Q: What does DFT-HSE06 give for a substitutional Ta atom in diamond cubic silicon (Fd-3m) (net spin 1 μB at charge 0 and 2 μB at charge -1) (remark: such values missed their lab check)?
A: The E_rel (q = 0, from the q = -1 geometry) is 0.03 eV, the electron–phonon coupling strength (Huang–Rhys factor) in charge state 0, from the geometry of charge state -1 is 1.2, the effective phonon energy ħΩ in charge state 0, along the 0/-1 configuration coordinate is 26 meV, the E_rel (q = -1, from the q = 0 geometry) is 0.03 eV, the electron–phonon coupling strength (Huang–Rhys factor) in charge state -1, from the geometry of charge state 0 is 1.2 and the effective phonon energy ħΩ in charge state -1, along the 0/-1 configuration coordinate is 26 meV.

Task: estimate the DFT-HSE06 result for interstitial O in amorphous In-Ga oxide (In:Ga = 2:1) (at a site where it rests at charge 0 as a peroxide ion, with O bonded to Ga at 2.07 Å, In at 2.31 Å, In at 2.55 Å, and O bonded to In at 2.14 Å, In at 2.19 Å) (remark: a learned potential made the glass; not checked against measurements, and a related check on crystals missed; a single hole may be bound too weakly; one site in one model).
Answer: (0/−) thermodynamic transition level below the conduction band edge 0.11 eV, (−/2−) thermodynamic transition level below the conduction band edge 1.25 eV, (0/−) thermodynamic transition level above the valence band edge 2.33 eV and (−/2−) thermodynamic transition level above the valence band edge 1.19 eV

Q: What does ωB97M-V//ωB97X-D3(BJ) give for gaseous IrMeCl3 (name: trichloro(methyl)iridium) (remark: a ground state's spin is unsure)?
A: The anion relaxation energy (E_relaxed − E_neutral geometry) is -0.39 eV.

Task: estimate the RPBE//rev-vdW-DF2 result for an adlayer of NiCp on Ni/Si-terminated NiSi(010) (axes b < a < c) (1.16 nm² cell) (remark: not checked against measurements; a forced packing, past saturation).
Answer: average formation energy per adsorbate at a coverage of 4.3 nm⁻², relative to bulk Ni and gas-phase CH4 and H2 6.83 eV

Q: What does DD-PBE0 give for an interstitial N2 molecule in amorphous InGaZnO4 (cooled at 3 K/ps) (at a site beside a void where it rests at charge 0 as an N2 molecule, with N bonded to no metal, and N bonded to no metal, Fermi level at the conduction band minimum, against N2 gas) (remark: a learned potential made the glass; not checked against measurements; without dispersion; one site in one model)?
A: The E^f (q = 0) is 1.11 eV.

Q: What does ωB97M-V//r²SCAN+rVV10 give for the reaction Hf* + 4 Cl* + 2 N2H4(g) → Hf vacancy + HfCl4(N2H4)2(g) at a top Hf atom (originally bonded to 4 O and 3 Cl) on chlorinated monoclinic HfO2(-111), with 9.2 Cl per nm² (1.31 nm² cell) (remark: not checked against measurements; includes the strain of a crowded layer; may include a rearrangement of the surface)?
A: The overall reaction energy per atom removed is -0.54 eV.

Q: What does HSE06 on r²SCAN+rVV10 geometries give for wurtzite AlN doped with 4.17% Yb on the cation sites (stress-free, one quasi-random Al46Yb2N48 cell, uniform polarization reversal through the layered hexagonal structure) (remark: not checked against measurements)?
A: The ΔE_sw (switching barrier) is 217.5 meV per formula unit.

Task: estimate the RPBE on r²SCAN geometries result for vacancy-mediated Co diffusion in RuTi (Pm-3m) (on Ru's site, paired with a vacancy of Ru).
Answer: magnetic moment of Co at the transition state 0.76 μ_B

Task: estimate the r²SCAN-D4/SMD//B3LYP-D4 result for the aqueous reaction H3PO4 + Y(OH)2(OYF(OH)(H2O))(H2O) → YF(OH)(OP(O)(OH)2)(H2O) + Y(OH)3(H2O) (undissociated molecules at 1 mol/L in pure water, no explicit solvent) (remark: checked against only a few measurements).
Answer: ΔG at 25 °C -30.5 kJ/mol

Task: estimate the DFT (LDA) result for wurtzite Al0.83Sc0.17N with Ga on 50% of the cation sites (stress-free, one quasi-random Ga24Al16Sc8N48 cell, uniform polarization reversal through the layered hexagonal structure) (remark: not checked against measurements).
Answer: ΔE_sw (switching barrier) 258.7 meV per formula unit and E_reversed − E_initial (dopants fixed in place) 1.2 meV per formula unit

Task: estimate the rev-vdW-DF2 result for the reaction Mo(cyclo[CCHCHCHCH])(CO)2(NO)* → Mo(CO)2(NO)* + cyclo[CCHCHCHCH]* on Mo(111) (remark: this method puts whole depositions too far uphill).
Answer: reaction energy relative to isolated adsorbed species, without coadsorbate interactions -0.53 eV

Task: estimate the DFT-r2SCAN result for an O atom (bonded to 1 In and 2 Zn; to 1 In and 3 Zn without the defect; 3.56 Å from the defect) at an O vacancy holding two H (charge 0; as two H on metals; the missing O was bonded to 3 In; nearest metals In at 2.0 Å, In at 2.3 Å, In at 2.8 Å, Zn at 3.5 Å and Zn at 3.6 Å) in a-In-Zn-O (cation ratio In:Zn = 1:5) (remark: such values missed their lab check; a learned potential made the glass).
Answer: ¹⁷O C_Q 4.03 MHz and EFG asymmetry parameter η 0.55

Q: What does RPBE ΔSCF on r²SCAN+rVV10 geometries give for an N atom (bonded to N and O) of intact adsorbed N2O on clean (110) surface of RuAl (coverage 1.00 per nm²) (remark: its lab check passed, but had no case like this; at best metastable, as a reacted form is lower)?
A: The N 1s BE (vs. E_F, one-point calibration to experiment) is 399.18 eV.

Task: estimate the LAK on r²SCAN geometries result for a Ga atom (neighbours O at 1.90, 1.91, 1.94 and 1.95 Å; nearest metal Ga at 2.66 Å; 2.36 Å from the defect) at an O vacancy (charge +1; the missing O was bonded to 3 Ga; nearest metals Ga at 1.9 Å, Ga at 2.1 Å, Ga at 2.4 Å, Ga at 2.4 Å and Ga at 3.2 Å) in a-Ga-Zn-O (cation ratio Ga:Zn = 5:1) (remark: not checked against measurements; a learned potential made the glass; the isotropic part lacks core polarization; this form is never the stable one in HSE06).
Answer: a_iso for ⁶⁹Ga 952 MHz, ⁶⁹Ga hyperfine tensor eigenvalue closest to zero 903 MHz, principal ⁶⁹Ga hyperfine coupling constant of intermediate magnitude 906 MHz and largest-magnitude principal value of the ⁶⁹Ga hyperfine tensor 1048 MHz

Task: estimate the PBEsol ΔSCF on r²SCAN+rVV10 geometries result for a C atom (in C4H10Ga; bonded to 2 H, C and Ga; one of 2 alike) of reacted GaEt3 (split into C4H10Ga (on Co) and C2H5 (on Co)) on bare Co(0001) (coverage 1.19 per nm²) (remark: its lab check passed, but had no case like this; other products may be lower).
Answer: C 1s BE (vs. E_F, one-point calibration to experiment) 283.28 eV

Q: What does transition-state theory on HSE06-D3(BJ)//r²SCAN+rVV10 give for the reaction O-H* + Mo(NtBu)2(NMe2)2 → O-Mo(NtBu)2(NMe2)* + HNMe2 (Mo(NtBu)2(NMe2)2 = bis(tert-butylimido)bis(dimethylamido)molybdenum) at a full inhibitor layer of bis(dimethylamino)dimethylsilane (bound by SiMe2(NMe2)2 + H* → SiC4H12N* + C2H7N; 2.1 per nm²), less one molecule per cell, on amorphous SiO2 film surface with an areal OH density of 4.1/nm² (1.45 nm² cell, gas at 10 Pa) (remark: not checked against measurements; from a constrained structure, not a true saddle; one patch of a glass that a learned potential made; the reference layer relaxed to a lower form; the slab has a lower form; with estimated vibrations)?
A: The lg(r_net / s⁻¹) per site, competing pathways excluded, T = 150 °C is -1.9, the lg(r_net / s⁻¹) per site, competing pathways excluded, T = 250 °C is -3.1 and the lg(r_net / s⁻¹) per site, competing pathways excluded, T = 350 °C is -3.8.

Task: estimate the DFT-HSE06 result for an O vacancy with added 2 F near the interface of amorphous HfO2 on amorphous InGa3Zn2O8 (0.1 Å into the amorphous HfO2 from interface 2) (remark: one site in one model).
Answer: net spin moment of the cell at charge 0 0.00 μ_B

Q: What does scalar-relativistic LDA give for an isolated neutral B–Co atom pair (lowest electronic state found, head-on collision, by centre-of-mass energy) (remark: not checked against measurements)?
A: The r_min at 1000 eV is 0.3143 Å and the r_min at 3000 eV is 0.1937 Å.

Task: estimate the RPBE + transition-state theory with r²SCAN vibrations result for a Si vacancy in dihafnium silicide (Hf2Si) (I4/mcm) (remark: the same calculation in r2SCAN missed its lab check on diffusion in compounds).
Answer: log10(D_defect,c / cm² s⁻¹) at 300 °C -15.0

Task: estimate the ωB97M-V//ωB97X-D3(BJ) result for the reaction WCl5(OH)⁺(g) → WCl5(g) + OH⁺(g) (remark: not checked against measurements).
Answer: reaction energy for dissociation at 0 K 5.77 eV

Task: estimate the RPBE result for W at the coincidence interface of Ir(111) with O-terminated α-quartz SiO2(0001) (one solute atom per 0.83 nm², matched at 13:4 surface cells, rotated by 13.9°, SiO2 strained by -0.4% and -0.4%) (remark: not checked against measurements; an idealized interface, with no sites tried inside the SiO2; the partner has distorted).
Answer: segregation energy at the preferred site with respect to the substitutional position in bulk Ir (negative = exothermic) -1.31 eV

Task: estimate the r²SCAN-D4//ωB97X-D3(BJ) result for the gas-phase dissociative ionization e⁻ + AsCl2(NEt2) → AsCl2 + NEt2⁺ (rearranged) + 2 e⁻ (remark: not checked against measurements).
Answer: thermochemical threshold at 0 K 7.56 eV

Task: estimate the TASK result for C on Si's site near the interface of nitrided SiO2 on 4H-SiC(11-20) (0.9 Å into the 4H-SiC from interface 2, at a site bonded to 1 C + 2 N + 1 O) (remark: one site in one model; one charge is only metastable; the same calculation in HSE06 missed its lab check).
Answer: +1/0 trap level above the valence band edge of 4H-SiC -0.16 eV, 0/-1 trap level above the valence band edge of 4H-SiC 3.11 eV and -1/-2 trap level above the valence band edge of 4H-SiC 3.60 eV

Q: What does DFT-PBEsol give for the Σ3 (111)[1-10] symmetric tilt grain boundary in CsCl-type NiAl with interstitial F (one solute atom per 0.57 nm²) (remark: not checked against measurements)?
A: The Rice-Wang ΔW_sep per solute, most favorable free-surface site on either side of the fracture (< 0 embrittling) is -3.06 eV.

Task: estimate the r²SCAN+rVV10 result for wurtzite Al0.67Sc0.33N carrying Si on the cation sublattice at 4.17% site occupancy and C on the anion sublattice at 4.17% site occupancy (stress-free, one quasi-random Al30Sc16Si2C2N46 cell).
Answer: mean Born effective charge of Al, ⊥ c 2.63 e, mean Born dynamical charge of Al along [0001] or [001] (c axis) 2.74 e, mean Born effective charge of Sc, ⊥ c 3.02 e, mean Born dynamical charge of Sc along [0001] or [001] (c axis) 3.34 e, mean Born effective charge of Si, ⊥ c 3.21 e and mean Born dynamical charge of Si along [0001] or [001] (c axis) 3.16 e

Task: estimate the DFT-r2SCAN result for Cl at the coincidence interface of Cu(111) with N-terminated WC-type TaN(0001) (one solute atom per 0.66 nm², matched at 4:3 surface cells, rotated by 30°, TaN strained by -0.6% and -0.6%) (remark: not checked against measurements; an idealized interface, with no sites tried inside the TaN; the fracture surfaces are metastable; the host has moments that may be an artifact).
Answer: surface segregation energy, substitutional solute in bulk Cu to the TaN fracture surface, negative if bound -5.39 eV

Q: What does r²SCAN+rVV10 give for one triplet O2 molecule in Si4O5N2 (amorphous) (at one cell's lowest site, centred 2.77 Å from the nearest atom of the undisturbed glass, closest contact O to O 2.81 Å, at rest) (remark: a learned potential made the glass; the search can miss sites where the gas takes an electron or reacts)?
A: The harmonic vibrational frequency of the guest's highest mode with the glass atoms frozen is 1630 cm^-1, the ω_harm of the guest (2nd highest mode, fixed host) is 150 cm^-1, the 3rd highest harmonic eigenfrequency of the guest with the glass immobilised is 130 cm^-1, the harmonic vibrational frequency of the guest's 4th highest mode with the glass atoms frozen is 90 cm^-1, the harmonic vibrational frequency of the guest's 5th highest mode with the glass atoms frozen is 80 cm^-1 and the harmonic vibrational frequency of the guest's 6th highest mode with the glass atoms frozen is 60 cm^-1.

Q: What does r²SCAN+rVV10 give for the reaction 2 As (top layer) → As2(g) + a dimer vacancy (desorption of a group V dimer) at the two atoms of one dimer (bare As and bare As) on bare c(4×4)β-reconstructed In0.5Ga0.5As(001) surface (the dimer is the middle one of its block, 1.38 nm² cell) (remark: not checked against measurements; for the first to leave a perfect terrace; no saddle was found; one random arrangement of the alloy)?
A: The activation energy E_a is 3.75 eV.

Q: What does PBE0-D3(BJ)//ωB97X-D3(BJ) give for the gas-phase dissociative electron attachment e⁻ + Pt(MeCp)Me3 → Pt(MeCp)Me2 + CH3⁻ (remark: not checked against measurements)?
A: The thermochemical threshold at 0 K is 2.24 eV.

Task: estimate the PBE0-D3(BJ)//ωB97X-D3(BJ) result for the gas-phase dissociative ionization e⁻ + BCl3(py) → BCl2(py)⁺ + Cl + 2 e⁻ (py: pyridine) (remark: not checked against measurements).
Answer: thermochemical threshold at 0 K 9.72 eV

Q: What does r²SCAN-D4//ωB97X-D3(BJ) give for the gas-phase dissociation WO2(NMe2) → WO(NMe2) + O (remark: not checked against measurements)?
A: The BDE(0 K) is 7.71 eV.

Q: What does r²SCAN+rVV10 give for lone Ti atom on a substrate-free h-BN monolayer having a single vacancy at an N site (at the transition state for passing through)?
A: The z − z_mid, with z_mid the mid-plane of the sheet is 0.00 Å, the QTAIM charge of Ti is 1.51 e, the Hirshfeld magnetic moment of Ti is 0.38 μ_B, the total magnetisation is 1 μ_B, the r_min(Ti–N) is 1.90 Å and the r_min(Ti–B) is 1.95 Å.